DFT results

1. InGaZnO4 in a low-density amorphous state at 5.24 g/cm³, O atom (bonded to 4 In; 3.77 Å from the defect) at an O vacancy (charge +2; the missing O was bonded to 2 In and 2 Zn; nearest metals In at 2.0 Å, Zn at 2.2 Å, Zn at 2.3 Å, Ga at 3.4 Å and Ga at 3.8 Å): LAK on r²SCAN geometries (remark: such values missed their lab check; a learned potential made the glass; includes a lasting rearrangement of the glass) ¹⁷O quadrupole coupling C_Q (eQV_zz/h) 1.45 MHz
2. the gas-phase dissociative electron attachment e⁻ + ZnCl(hfac) → Zn(hfac)⁻ + Cl, hfac: hexafluoroacetylacetonato: r²SCAN-D4//ωB97X-D3(BJ) (remark: not checked against measurements) minimum energy thermochemically required for the reaction at 0 K 2.15 eV
3. CeO2 (Fm-3m), fluorite-type structure, in tension along [111], other stresses relaxed: HSE06 on r²SCAN geometries (remark: on a coarse k-mesh that may miss the band edges) band-gap energy at the highest point of the r2SCAN stress–strain curve 3.63 eV
4. alpha-quartz SiO2, substitutional carbon impurity at the oxygen site (C_{O}), charge +1, spin 1/2, about C1 symmetry, nucleus: Si with 4 O at 1.59 to 1.64 Å, 4.24 Å from the atom with the most spin: HSE06 (remark: this charge is never the stable one) atomic spin population (Voronoi partitioning) 0.003 electrons, atomic s spin population ρ_s (PAW sphere) 0.001 electrons, spin-up minus spin-down p occupation in the atom's PAW sphere 0.002 electrons, atomic d spin population ρ_d (PAW sphere) 0.001 electrons
5. Si0.5Ge0.5(100)-(2×1), with one F on each dimer atom, etch step (*Ge)(*GeF)(*Si)SiF → the surface without it + SiF2(g) (SiF2 leaving, with its neighbour's F), at a site where one Si atom starts bonded to F at 1.59, Si at 2.36, Ge at 2.39, Ge at 2.47 Å, 1.22 nm² cell: RPBE//r²SCAN+rVV10 (remark: not checked against measurements; one random arrangement of the alloy) reaction energy to separated products at the most favourable site found 1.98 eV
6. antimony-doped germanium (Fd-3m) with a substitutional dopant concentration of 3.4×10²⁰ cm⁻³ (0.781 at.%), periodic dopants in charge state q = 0, undoped lattice parameters from r2SCAN, w/o SOC, CB edge taken as E_c(L): r²SCAN (remark: the same calculation in HSE06 missed its lab check; the sampled k-points may miss some valleys) increase in the absorption threshold energy on adding the same number of electrons to the undoped host in jellium 0.370 eV, m*_e,opt of the undoped host at matched carrier density with jellium compensation 0.145 m0, unscreened plasma energy ħω_p of the undoped host at the same electron density in jellium 1.80 eV
7. conversion of the ring species cyclo[C(CC)CCH(O)CHCHCH]* to cyclo[C(CC)CCH(O)CCHCH]* with release of H* onto Mo(111): r²SCAN+rVV10//rev-vdW-DF2 (remark: not checked against measurements) reaction energy at infinite separation of the adsorbed species 0.22 eV
8. vanadium-doped 2H-MoSe2 (P63/mmc) at a doping level of 3.2×10²⁰ atoms/cm³ (2% Mo-site substitution), bulk layered compound, periodic impurities in the neutral charge state, lattice vectors from r2SCAN+rVV10 before doping, SOC off: TASK on r²SCAN+rVV10 geometries (remark: not checked against measurements) calculated host bandgap before doping 1.223 eV
9. clean Cu(111), MoCl5 adsorbed on a full inhibitor layer of 3-hexyne (bound by hexyne → C6H9* + ½ H2; 2.7 per nm²), 1.48 nm² periodic slab, gas held at 10 Pa: transition-state theory on r²SCAN+rVV10 (remark: not checked against measurements; with estimated vibrations) log₁₀ of the equilibrium fractional surface coverage of the undissociated molecule at 400 °C, reactions excluded 0.0
10. monocation [Zn(C6H5O3)(H2O)4]⁺ in water solution, octahedral, singlet, ligand bound by 1 carbonyl O and 1 phenolic O; ligand, in any protonation state: maltolate: B3LYP-D4/C-PCM with no outer waters max. harmonic vib. freq. 3830 cm⁻¹
11. amorphous mixed oxide of indium, gallium and zinc in the atomic proportions 10:1:1, O atom (bonded to 4 In at 2.15 to 2.32 Å), non-defective cell, melt-quench realization 3: HSE06 on r²SCAN geometries (remark: such values missed their lab check; a learned potential made the glass) ¹⁷O quadrupole coupling C_Q (eQV_zz/h) -2.88 MHz
12. gas-phase F-loss channel [IrF(CO)]⁺ → [Ir(CO)]⁺ + F: ωB97M-V//ωB97X-D3(BJ) (remark: not checked against measurements) ΔE of dissociation at 0 K 3.04 eV
13. amorphous SiCN:H dielectric whose H atomic fraction is 39% (represented by Si36N22C28H54), one NO molecule, one amorphous cell, at the diffusion path's bottleneck, nearest atom 1.97 Å from its center in the gas-free matrix, minimum penetrant–matrix distance N–H 2.09 Å: r²SCAN+rVV10 (remark: not checked against measurements; the glass is a bond-switching model; the search can miss sites where the gas takes an electron or reacts) bottleneck energy of the easiest permeation path through the glass, relative to the permeant in vacuum 0.14 eV, diffusion barrier (highest point on the lowest-barrier path through the glass, relative to the lowest-energy site) 0.42 eV, zero-point energy correction to the permeation barrier 0.04 eV
14. amorphous mixed oxide of indium, gallium and zinc in the atomic proportions 4:2:3, In atom (bonded to 4 O and 1 H; to 5 O without the defect; 2.09 Å from the defect) at an O vacancy holding two H (charge 0; as two H on metals; the missing O was bonded to 2 In and 2 Ga; nearest metals Ga at 1.7 Å, Ga at 2.2 Å, In at 2.4 Å, In at 2.4 Å and Zn at 3.6 Å): r²SCAN (remark: such values missed their lab check, which had only other elements; a learned potential made the glass) ¹¹⁵In quadrupole coupling C_Q (eQV_zz/h) -71 MHz, asymmetry parameter of the nuclear quadrupole interaction 0.16
15. thermal ALD of Ru on Ru(0001) from RuO4, then N2H4, doses: 10 Pa for 2 s then 100 Pa for 10 s, with 5 s purges: a mean-field microkinetic model on optB88-vdW//rev-vdW-DF2 (worse than guessing on published processes) (remark: this model missed its lab check; self-limited growth) net Ru GPC at 200 °C 0.78 atoms/nm², net Ru GPC at 300 °C 2.5 atoms/nm², net Ru GPC at 400 °C 2.5 atoms/nm²
16. Co interstitial in a-GeSe2, q = +1 e, averaged over the simulation cells: r²SCAN+rVV10 on r²SCAN geometries (remark: not checked against measurements; a learned potential made the glass; the guest binds to a flaw of the glass in some cells) barrier to diffuse 10 Å from its lowest-energy site 1.12 eV
17. Al(CH3) adsorbed on Pt(111), cell cross-section 1.29 nm^2: rev-vdW-DF2 (remark: not checked against measurements) mean reaction energy per adsorbate for forming the adlayer from Al(s), CH4(g) and H2(g), at 0.8 nm⁻² -2.00 eV, mean reaction energy per adsorbate for forming the adlayer from Al(s), CH4(g) and H2(g), at 3.1 nm⁻² -1.93 eV, mean reaction energy per adsorbate for forming the adlayer from Al(s), CH4(g) and H2(g), at 4.7 nm⁻² -1.90 eV, mean reaction energy per adsorbate for forming the adlayer from Al(s), CH4(g) and H2(g), at 6.2 nm⁻² -1.84 eV, mean reaction energy per adsorbate for forming the adlayer from Al(s), CH4(g) and H2(g), at 7.8 nm⁻² -1.69 eV, mean reaction energy per adsorbate for forming the adlayer from Al(s), CH4(g) and H2(g), at 8.6 nm⁻² -1.58 eV
18. TiN (100), bare, reaction pyrrole → C4H4N* + H* (by C-H scission, with the H going to the surface's N), simulation cell cross-section 1.16 nm²: RPBE//r²SCAN+rVV10 (remark: not checked against measurements; its electronic state is in doubt) reaction energy from the separated reactants to the adsorbed products 1.18 eV
19. the reaction cyclo[CH(SiH3)CHCHCHCH]* → cyclo[CH(SiH2)CHCHCHCH]* + H* on Sc/Si-terminated ScSi(010) (axes c < a < b): RPBE//rev-vdW-DF2 (remark: not checked against measurements; the program warned about an electronic state) reaction energy at infinite separation of the adsorbed species -0.20 eV
20. hydrogen loss from the Cp ligand on Al/Rh-terminated RhAl(110) (C₅H₅* → cyclo[CCHCHCHCH]* + H*): rev-vdW-DF2 C-H bond length in the transition state (breaking bond) 1.75 Å, rigid-slab imaginary frequency at the first-order saddle point, given as a positive number 745 cm⁻¹, transition-state net Bader charge of the adsorbate -0.71 e, ZPE(TS) − ZPE(reactant state) -0.16 eV
21. complex formed between Al(CH3)3 and Si(OH)(OSiH3)3 in the gas phase before they react to yield Al(CH3)2(OH) and Si(CH3)(OSiH3)3, singlet; second reactant: a molecular model of a lone silanol; surface modeled: silica: ωB97X-D3(BJ) Si–C distance (bond formed in the reaction) 3.54 Å, Mayer bond order for the silicon–carbon bond established in the course of the reaction 0.04
22. amorphous SiOC (9 at.% C, no H, modeled as Si42C10O64), reaction Si-C + H2O → Si-OH + H-C of one molecule with one Si-C bond, lowest identified by screening such bonds: PBE0-D3(BJ) on r²SCAN+rVV10 geometries (remark: the same calculation in r2SCAN+rVV10 missed its lab check on reaction energies; the glass is a bond-switching model) reaction energy ΔE referenced to the isolated molecule and the bare glass, negative if favorable -2.01 eV
23. elementary step CH3CH2CH3* → CH3CHCH3* + H* at the Co/Si-terminated (100) surface of CoSi: RPBE//rev-vdW-DF2 (remark: the reactant is unbound in this method, so this means little) activation barrier relative to the adsorbed reactant 0.92 eV
24. clean RuAl(110) slab, N atom (bonded to 2 C and Si) of intact adsorbed SiH(NMe2)3, surface coverage 1.00 nm⁻²: RPBE ΔSCF on r²SCAN+rVV10 geometries (remark: its lab check passed, but had no case like this; at best metastable, as a reacted form is lower; the hole is probably overscreened in this small cell; a charge-transfer final state, so the main line may lie higher) binding energy of the N 1s photoemission line (zero at the Fermi level, calibrated using one measured line) 399.65 eV
25. reaction Ti(CH3CH(CH2)CH3)Cl3* → Ti(CH3C(CH2)CH3)Cl3* + H* on Al-terminated γ-TiAl(110): optB88-vdW//rev-vdW-DF2 (remark: the same calculation in rev-vdW-DF2 missed its lab check; further bonds break past the saddle) activation barrier relative to the adsorbed reactant 0.73 eV
26. Si, yttrium on a lattice site (Y_{Si}), charge 0, spin 1/2, about C1 symmetry, nucleus: Si with 3 Si at 2.32 to 2.35 Å and 1 Y at 2.80 Å, part of the defect and with the most spin: PBEsol on HSE06 geometries (remark: sensitive to the k-mesh) atomic spin population (Voronoi partitioning) 0.160 electrons
27. Cu2O (Pn-3m, No. 224), substitutional silicon impurity at the copper site (Si_{Cu}): HSE06 distance between Si and its nearest neighbor O in the +2 charge state 1.65 Å, off-center displacement of Si (charge state +2) 0.76 Å, distance between Si and its nearest neighbor O in the +1 charge state 1.68 Å, off-center displacement of Si (charge state +1) 0.76 Å
28. amorphous mixed oxide of indium, gallium and zinc in the atomic proportions 3:1:1, In atom (bonded to 5 O; 2.90 Å from the defect) at interstitial H (charge -1; as H on metal; nearest metals In at 2.0 Å, In at 2.0 Å, In at 2.8 Å, In at 2.9 Å and In at 3.0 Å): r²SCAN (remark: not checked against measurements; a learned potential made the glass; usually not the lowest form at this charge; includes a lasting rearrangement of the glass; without the cell's charged background, about 0.2 eV higher per unit of positive charge; with the core hole its sign may differ) initial-state ΔBE(In 1s) vs. the In mean in the defect-free film 0.03 eV, In 1s binding energy shift in the initial-state approximation, relative to the same atom without the defect 0.01 eV
29. gaseous HfF4(PMe3), name: tetrafluoro(trimethylphosphine)hafnium: r²SCAN-D4//ωB97X-D3(BJ) (remark: not checked against measurements; the ion is at best metastable) vertical detachment energy (VDE) of the anion 0.86 eV
30. D022-TiGa3: RPBE + Boltzmann transport with electron-phonon scattering (remark: the same calculation in r2SCAN missed its lab check) electron-phonon resistivity at 295 K along [100] 13.3 uOhm cm, phonon-limited electrical resistivity along c at 295 K 14.9 uOhm cm, electron-phonon resistivity ρ_e-ph at 295 K (inverse of the orientationally averaged conductivity) 13.8 uOhm cm, λ_mfp at 295 K, from ρλ/ρ_e-ph 10.8 nm
31. w-CoO(0001) with a bridging OH density of 5.7 × 10¹⁴ cm⁻² (Co native oxide model), reaction BuSH → SBu* + H* (by S-H scission; BuSH = butanethiol), simulation cell cross-section 1.40 nm²: rev-vdW-DF2//r²SCAN+rVV10 (remark: r2SCAN+rVV10 missed its lab check on barriers; a lower path may exist; an unconfirmed saddle; includes a rearrangement of the surface; this method nearly closes the oxide's gap) barrier height measured from the adsorbed state 0.34 eV
32. Ga-doped Si3Ge (P-4m2, 3.12% of Ge sites substituted, 3.8×10²⁰ cm⁻³), neutral dopants arranged periodically in an ordered alloy, fixed undoped r2SCAN cell, without spin-orbit interaction: LAK on r²SCAN geometries (remark: not checked against measurements) free-hole count per dopant 1